Calculated properties

| Crystal | Case | Method | Wiberg bond index (WBI) for the In-O bond to the departing group | IAO charge on the central In atom [e] | Intrinsic atomic orbital (IAO) charge of the departing oxygen [e] | WBI of the forming In–F bond |
|---|---|---|---|---|---|---|
| the first transition state in the aqueous cleavage of the In-O bond of InCl2(H2O)-OIn(OH)2(H2O) (a cluster model of In2O3) by HF with H3O⁺ | 3 further explicit waters, etchant at 1 mol/L, its parts already together, a path on which the metal first binds the new group; at this point: In-F forms | ωB97M-V/SMD//B3LYP-D4 | 0.41 | 1.34 | -0.89 | 0.09 |